Calculated properties

NaLiS2 (P-6m2)
functional: PBEsol
volumetric mass density: 2.054 g/cm3
average distance from each atom to its closest neighbor: 2.447 Å
unit-cell edge length a: 4.223 Å
c-axis length: 19.69 Å